DFT-r2SCAN gives Y3Au4Si4 in Immm a mean interband ε″ (800–2500 nm) of 30.
r2SCAN+rVV10 gives La4GeSe2S in Imma a mean interband ε″ (800–2500 nm) of 4.4.
DFT-r2SCAN predicts that Mg3Sb in Pm-3m has a 5s-projected local density of states at the Fermi level per eV per antimony atom of 0.067 and a 5p-projected local density of states at the Fermi level per eV per antimony atom of 0.16.
r2SCAN shifted to the HSE06 gap gives Hg2SiF8 in C2/m a zero-frequency electronic refractive index of 1.59, an ε∞ of 2.53, a RI at 589 nm of 1.61, an optical birefringence (λ → ∞) of 0.089, a birefringence Δn at 589 nm of 0.101 and a Vd of 41.
DFT-r2SCAN gives Ra2AmOsO6 in Fm-3m a mean atomic volume of 15.6 A^3/atom.
DFT-r2SCAN gives K3CaZn2F9 in P-3m1 an electron density-of-states effective mass of 0.53 m₀, an effective DOS Nc (T = 300 K) of 9.8e+18 cm^-3, a ΔE to next CB of 2.84 eV, a hole mass of 3.3 m₀, a m*_DOS,h of 14 m₀ and an effective density of states for holes at T = 300 K of 1.3e+21 cm^-3.
DFT-r2SCAN predicts that Sc3SiN in Pm-3m has a real part of the dielectric function at 633 nm of -1.7 and an ε2 at 633 nm of 8.2.
DFT-r2SCAN predicts that Sr2GaTiS5 in Cmc21 has an average Bader volume of Sr of 18.4 Å³, an average Bader volume of Ga of 12.1 Å³, an average Bader volume of Ti of 10.5 Å³ and an average Bader volume of S of 28.4 Å³.
DFT-HSE06 predicts that Fr2ZnS2 in Ibam has a calculated band gap of 3.18 eV.
r2SCAN+rVV10 shifted to the HSE06 gap predicts that 12R-PbI2 in R-3m has a zero-frequency electronic refractive index of 2.46, an ε∞ of 6.04, a RI at 589 nm of 2.65, an optical birefringence (λ → ∞) of 0.040, a birefringence Δn at 589 nm of 0.057 and a Vd of 9.8. When PbI2 (2H, P-3m1) is measured, the electronic permittivity is 5.9 (along c). When PbI2 (P-3m1) is measured, the refractive index is 2.7.
r2SCAN with spin–orbit coupling gives Ti2Ni2GaSb in I-42d a spin-orbit-induced spin splitting in the valence band of 0.00 meV, a spin splitting of the conduction band of 0.00 meV and a spin-splitting coefficient α for conduction electrons of 0.12 eV Å.
DFT-r2SCAN gives B2 ScIr an unscreened intraband plasma energy of 3.63 eV, a −ε′/ε″ (633 nm) of 0.81, a solar-weighted absorptance of an optically thick sample of 37 %, a visible transmittance T_vis at a film thickness of 10 nm of 41 % and a mean interband ε″ (800–2500 nm) of 63.
DFT-r2SCAN predicts that Ce4N2Se3 in C2/c has a density of states at the Fermi level of 0.18 per eV per atom.
DFT-r2SCAN gives CrNiPt3 in Cmcm an elastic tensor component C11 of 326 GPa, an elastic tensor component C12 of 166 GPa, an elastic tensor component C13 of 191 GPa, an elastic tensor component C22 of 316 GPa, an elastic tensor component C23 of 170 GPa and an elastic tensor component C33 of 329 GPa.
DFT-r2SCAN gives LaPd2BiAs in P4/nmm an avg. Bader charge (La) of 1.62 e, an avg. Bader charge (Pd) of -0.54 e, an avg. Bader charge (Bi) of -0.15 e and an avg. Bader charge (As) of -0.40 e.
DFT-r2SCAN gives Cr2IrPt in Pmm2 a 3d-projected local density of states at the Fermi level per eV per chromium atom of 0.72, a 5d-projected local density of states at the Fermi level per eV per iridium atom of 0.46 and a 5d-projected local density of states at the Fermi level per eV per platinum atom of 0.35.
DFT-r2SCAN predicts that Y12Co6Ag in Im-3 has a modulus of rigidity (G) of 23.7 GPa, an elastic modulus (E) of 61.1 GPa, a Poisson's ratio σ of 0.29, a mass density of 5.56 g cm⁻³, an incompressibility K of 48.6 GPa and a universal anisotropy index A^U of 0.18.
DFT-r2SCAN gives V2Ni6Ru in C2/m an avg. Bader charge (V) of 1.15 e, an avg. Bader charge (Ni) of -0.29 e and an avg. Bader charge (Ru) of -0.55 e.
DFT-r2SCAN gives CaNi6Ga4 in P-6m2 an absorption cross section per unit volume of a small sphere in water from 400 to 700 nm of 21 μm²/μm³ and an absorption cross section per unit volume of a small sphere in water from 700 to 1350 nm of 4.7 μm²/μm³.
DFT-r2SCAN gives Sr3Pt2Si4 in C2/m a CIELAB lightness of 73, an a* of -3, a CIELAB b* (+ yellow, − blue) of 12 and a C*ab of 12.
DFT-r2SCAN predicts that CaCuGe3 in I4mm has a 3d-projected local density of states at the Fermi level per eV per calcium atom of 0.12, a 3d-projected local density of states at the Fermi level per eV per copper atom of 0.069, a 4s-projected local density of states at the Fermi level per eV per germanium atom of 0.045 and a 4p-projected local density of states at the Fermi level per eV per germanium atom of 0.23.
DFT-r2SCAN predicts that La3Mg2In in P4/mmm has an elastic tensor component C11 of 47.5 GPa, an elastic tensor component C12 of 32.3 GPa, an elastic tensor component C13 of 30.2 GPa, an elastic tensor component C33 of 40.0 GPa, an elastic tensor component C44 of 34.0 GPa and an elastic tensor component C66 of 34.6 GPa.
DFT-r2SCAN predicts that Ti4NiAl11 in P4mm has a magnetic moment of 0.00 Bohr magnetons per atom.
DFT-r2SCAN gives La2Zn3Ga4Sn in P-4m2 an Im ε_inter at ħω = 0.5 eV of 95, an Im ε_inter at ħω = 0.75 eV of 56, an Im ε_inter at ħω = 1 eV of 45, an Im ε_inter at ħω = 1.25 eV of 40, an Im ε_inter at ħω = 1.5 eV of 32 and an Im ε_inter at ħω = 2 eV of 27.